DFT results

wurtzite boron phosphide (P6₃mc), neutral Cu interstitial, supercell of 36 atoms; DFT (PBE); calculated largest spacing between adjacent energy levels near the Fermi level: 0.614 eV; calculated occupied-unoccupied gap: 0.000 eV; vs experiment: undoped BP (zinc blende, F-43m): band gap 2.0 eV